Simulation summary

## Mg<sub>2</sub>CdSn<sub>5</sub>O<sub>8</sub> (Pm)
PBEsol+D3(BJ) results
remark: doubtful: it includes the strain energy of another functional's geometry
formation energy: -1.56 eV/atom

## CdI2, sheet
DFT-PBEsol results
formation energy: -0.77 eV/atom

## Sr<sub>2</sub>ZrSnO<sub>6</sub> (P4mm)
SevenNet-0 (machine-learned potential) results
formation energy: -2.73 eV/atom

## AlN (P63/mmc)
DFT (LDA) results
formation energy: -1.19 eV/atom
lab value: AlN (hexagonal, P63mc): formation enthalpy = -1.648 eV/atom (298 K)

## CaCo<sub>2</sub>ZrO<sub>6</sub> (R32)
DFT (r2SCAN) results
remark: doubtful: it includes the strain energy of another functional's geometry
formation energy: -2.34 eV/atom

## Cd<sub>4</sub>Sb<sub>2</sub>Se (P-6m2)
PET-OMAD-S (machine-learned potential) results
formation energy: -0.02 eV/atom

## InAuSb2 (P3m1)
PET-OMat-S (machine-learned potential) results
formation energy: 0.03 eV/atom

## Ba<sub>3</sub>Ga<sub>3</sub>Si<sub>2</sub>TaO<sub>14</sub> (P321)
DFT (LDA) results
formation energy: -3.01 eV/atom

## MnAu<sub>2</sub> (I4/mmm)
PET-OMat-S (machine-learned potential) results
formation energy: -0.14 eV/atom

## BiAsS<sub>3</sub>, free-standing 2D crystal
DFT-PBEsol results
formation energy: -0.20 eV/atom

## AlBNAs (P3m1)
rVV10 results
formation energy: 0.01 eV/atom

## SrAu<sub>5</sub> (P6/mmm)
DFT (r2SCAN) results
formation energy: -0.49 eV/atom

## Sn<sub>4</sub>S<sub>5</sub>Se<sub>3</sub> (Pm), Pm configuration, 33% heteroatomic pairs
r²SCAN+D3(BJ) results
formation energy: -0.52 eV/atom

## Al<sub>3</sub>B<sub>5</sub>N<sub>4</sub>P<sub>4</sub> (Cm)
LAK results
remark: doubtful: it includes the strain energy of another functional's geometry
formation energy: -0.36 eV/atom

## Nb2ZrRe (P2/m)
DFT-PBEsol results
formation energy: -0.07 eV/atom

## Ta3Nb3Br16 (Cm)
rev-vdW-DF2 results
formation energy: -1.18 eV/atom

## La3Y3TaNbS14 (P1)
DFT-PBE results
remark: doubtful: it includes the strain energy of another functional's geometry
formation energy: -1.75 eV/atom

## CaScSi (P4/nmm)
MACE-MPA-0 (machine-learned potential) results
formation energy: -0.51 eV/atom

## CdS (P6<sub>3</sub>mc), P63mc starting geometry
DFT-PBEsol results
formation energy: -0.62 eV/atom
lab value: CdS (wurtzite, P63mc): formation enthalpy = -144.3 kJ/mol (298 K)

## Ti<sub>3</sub>TaO<sub>8</sub> (P2/m)
DFT (r2SCAN) results
formation energy: -3.24 eV/atom

## cubic perovskite CsCaF<sub>3</sub>
PET-MAD-S 1.6 (machine-learned potential) results
formation energy: -3.77 eV/atom

## Y<sub>2</sub>Sc<sub>3</sub>InSb<sub>6</sub> (Cm)
DFT (LDA) results
remark: doubtful: it includes the strain energy of another functional's geometry
formation energy: -0.81 eV/atom

## ZrSiC2 (P3m1)
PET-MAD-S 1.6 (machine-learned potential) results
formation energy: -0.16 eV/atom

## WReS<sub>4</sub> (P-3m1)
SevenNet-l3i5 (machine-learned potential) results
remark: doubtful: it includes the strain energy of another functional's geometry
formation energy: -0.54 eV/atom

## GeZr2O6 (Immm)
MACE-MPA-0 (machine-learned potential) results
formation energy: -2.69 eV/atom

## Al<sub>2</sub>TaSbO<sub>8</sub> (Cm)
DFT-PBE results
remark: doubtful: it includes the strain energy of another functional's geometry
formation energy: -2.46 eV/atom

## SrEu (Cmmm)
DFT (r2SCAN) results
formation energy: 0.00 eV/atom

## Ni2AuAgF7 (Imma)
PBE+U results
formation energy: -1.75 eV/atom

## Cs<sub>2</sub>AuGaI<sub>6</sub> (P4/mmm)
DFT-PBE results
formation energy: -0.89 eV/atom

## Co<sub>2</sub>Cu (I4/mcm)
DFT-PBEsol results
remark: doubtful: it includes the strain energy of another functional's geometry
formation energy: 0.44 eV/atom

## TiWSn<sub>6</sub> (C2/m)
PET-OMat-S (machine-learned potential) results
formation energy: 0.34 eV/atom

## HfZrN2 (P-6m2), P-6m2 order with 25% unlike pairs
DFT-PBE results
remark: doubtful: it includes the strain energy of another functional's geometry
formation energy: -1.68 eV/atom